Simulation summary

a free-standing (110) film of 8 cation layers cut from cubic (fluorite, Fm-3m) CeO2, at +2% biaxial strain, bare; r²SCAN+rVV10 (remark: not checked against measurements); mean effective coordination number CN_eff for cation plane 1 from the top surface and its counterpart from the bottom surface 5.8; mean effective coordination number CN_eff for cation plane 2 from the top surface and its counterpart from the bottom surface 7.8; mean effective coordination number CN_eff for cation plane 3 from the top surface and its counterpart from the bottom surface 7.9; mean effective coordination number CN_eff for cation plane 4 from the top surface and its counterpart from the bottom surface 8.0